First-principles data

Q: What does r2SCAN+rVV10 give for the band of the O-H stretch of hydrogen-bonded OH bonded to Ta (one mode per cell) at the reacting site after the step Ta-O-H* + HfCl4 → Ta-O-HfCl3* + HCl (earlier: TaCl5 binds at O-H and loses Cl as HCl, then H2O replaces the grafted group's Cl with OH, releasing HCl (four times)) on (101)-oriented alpha-cristobalite SiO$_{2}$ with 4.9 Q3 Si-OH surface sites per nm² (1.6 nm² cell) (remark: the product may have lower forms)?
A: The bond length averaged over the stretching bonds is 0.979 angstrom, the longitudinal interatomic force constant (Cartesian IFC) of the bond is 41.0 eV/Å² and the H···O hydrogen bond distance is 1.79 angstrom.